Simulation summary

r2SCAN meta-GGA gives Sm₄Pd₁₀In₂₁ [No. 12] a formation energy of -0.63 eV/atom.
r2SCAN meta-GGA predicts that Dy3SbO3 [C2/m] has a formation energy of -3.16 eV/atom.
r2SCAN meta-GGA predicts that La2MgNi9 [R3m] has a formation energy of -0.23 eV/atom.
r2SCAN+rVV10 predicts that K₂InTe₂ [No. 36] has a formation energy of -0.92 eV/atom.
r2SCAN+rVV10 gives Ba₈BiSb₃Br₄ [No. 166] a formation energy of -1.77 eV/atom.
r2SCAN meta-GGA gives Ba2MgIn7 [P-4m2] a formation energy of -0.51 eV/atom.
r2SCAN meta-GGA gives Na₃Cm₂(BO₃)₃ [No. 38] a formation energy of -2.79 eV/atom.
r2SCAN+rVV10 predicts that RbTl₂VSe₄ [No. 121] has a formation energy of -0.84 eV/atom.
r2SCAN meta-GGA gives Cu₆Zn [No. 148] a formation energy of -0.04 eV/atom.
r2SCAN+rVV10 gives La3N2I3 [Cmcm] a formation energy of -1.75 eV/atom.
r2SCAN meta-GGA gives La2IrSn [Cmcm] a formation energy of -0.82 eV/atom.
r2SCAN meta-GGA predicts that RbNF₆ [No. 148] has a formation energy of -0.79 eV/atom.
r2SCAN+rVV10 gives C₁₄H₉NOS [No. 4] a formation energy of 0.00 eV/atom.
r2SCAN meta-GGA gives Cu₂Cr₃SbS₈ [No. 166] a formation energy of -0.77 eV/atom.
r2SCAN+U predicts that Ca2PtPuO6 [C2/m] has a formation energy of -2.57 eV/atom.
r2SCAN+rVV10 gives Ti₃TeSe₆ [No. 164] a formation energy of -1.08 eV/atom.
r2SCAN+rVV10 predicts that Tl₂ZrCl₅F [No. 107] has a formation energy of -2.03 eV/atom.
r2SCAN meta-GGA predicts that SnP₂ [No. 205] has a formation energy of -0.04 eV/atom.
r2SCAN+rVV10 predicts that Ba2HOI [C2/m] has a formation energy of -2.02 eV/atom.
r2SCAN meta-GGA gives MgAl4S7 [Pmn21] a formation energy of -1.25 eV/atom.
r2SCAN meta-GGA predicts that RbLiMoO4 [Cc] has a formation energy of -2.31 eV/atom.
r2SCAN meta-GGA gives Sc₂Cr₃Si₄ [No. 14] a formation energy of -0.53 eV/atom.
r2SCAN+rVV10 gives K₇O₂ICl₂ [No. 139] a formation energy of -1.64 eV/atom.
r2SCAN meta-GGA predicts that CuAl [No. 59] has a formation energy of -0.15 eV/atom. As measured, CuAl (η2, C2/m) has a formation enthalpy of -39.9 kJ/mol.
r2SCAN meta-GGA predicts that CaAgP [P4/nmm] has a formation energy of -0.81 eV/atom.
r2SCAN+rVV10 predicts that Cs2Y2US6 [C2/m] has a formation energy of -2.08 eV/atom.
r2SCAN meta-GGA predicts that Ba₃Al₂Ge₃ [No. 63] has a formation energy of -0.59 eV/atom.
r2SCAN meta-GGA predicts that La₃Ru₂Cu [No. 123] has a formation energy of -0.14 eV/atom.
r2SCAN+rVV10 predicts that GeHSe [No. 71] has a formation energy of -0.06 eV/atom.
r2SCAN+rVV10 gives InAl4Sb5 [Imm2] a formation energy of -0.23 eV/atom.
r2SCAN meta-GGA predicts that Cs₂S₂O₃ [No. 14] has a formation energy of -1.68 eV/atom.
r2SCAN+U predicts that Rb₃ZnMn₂F₉ [No. 164] has a formation energy of -2.97 eV/atom.